First-principles data

[RPA@r2SCAN] Zr2NbWN4 in C2/m: heat of formation = -1.2 eV per atom
[SG4] Ir4Ta4SrBa3 in I4mm, tetragonal: heat of formation = -0.2 eV per atom